| Formula | Case | Method | Remark | Result |
|---|---|---|---|---|
| decomposition of adsorbed Mo((CH3)3CN)(NH2) to adsorbed Mo(NH2) and (CH3)3CN on the (001) surface of β-Mo2N terminated by molybdenum and nitrogen | - | harmonic transition-state theory on RPBE//rev-vdW-DF2 | - | 300 °C reverse rate constant per site at unit coverages, log10(k/s⁻¹) 8.8 |
| Ga dangling bond with two As and one O back-bond near the Al2O3/Ga-terminated GaAs(001) interface | 0.8 Å into the GaAs from interface 1, the upper cation-terminated (001) face of GaAs against Al2O3, total charge 0, reaction: Ga• + H2O → Ga-OH + H | HISS | one path at one site in one model; the released atom ends up bonded, not free; an end point may not be fully relaxed; not checked against measurements | relative energy of the initial state (zero: separated neutral dangling bond and H2O gas molecule) -0.44 eV |